First-principles data

At the HSE06 on r2SCAN geometries level, a Ga atom (bonded to 4 O; 3.41 Å from the defect) at an O vacancy holding one H (charge +1; as H on metal; the missing O was bonded to 1 In and 2 Ga; nearest metals Ga at 1.8 Å, In at 1.9 Å, Ga at 2.2 Å, Ga at 3.6 Å and Ga at 3.7 Å) in amorphous In-Ga-Zn oxide (In:Ga:Zn = 1:2:1) (remark: such values missed their lab check; a learned potential made the glass; includes a lasting rearrangement of the glass) shows a ⁷¹Ga quadrupolar coupling constant C_Q of 17.5 MHz.
According to r2SCAN+rVV10, an isolated iridium adatom on the (0001) surface of titanium subjected to 1.5% tensile biaxial strain (remark: not checked against measurements) has an adatom migration barrier for hopping in the most favorable direction of 0.210 eV.
At the rev-vdW-DF2//r2SCAN+rVV10 level, the reaction O-H* + Hf(NMe2)4 → O-Hf(NMe2)3* + HNMe2 (Hf(NMe2)4 = tetrakis(dimethylamido)hafnium) at a full inhibitor layer of pivalic acid (bound by tBuCOOH + OH* → C5H9O2* + H2O; 3.3 per nm²), less one molecule per cell, on amorphous HfO$_{2}$ with 6.7×10¹⁴ OH/cm² (cell footprint 1.19 nm²) (remark: not checked against measurements; one patch of a glass that a learned potential made) shows a transition-state energy relative to the separated reactants of 0.11 eV, an activation energy E$_{a}$ referenced to the adsorbed state of 0.94 eV, a shift of the transition-state energy by the inhibitor, inhibited less uninhibited surface, each at its best site of 1.78 eV, an adsorbed-product state energy with respect to the isolated reactants of -0.24 eV and an energy of the separated products relative to the separated reactants of -0.56 eV.
According to LDA on rescaled PBEsol geometries, the (3 3 -2) surface of Mo [Im-3m] (unreconstructed, vicinal to (110)) (remark: not checked against measurements) has a γ$_{surf}$ of 3.47 J/m2.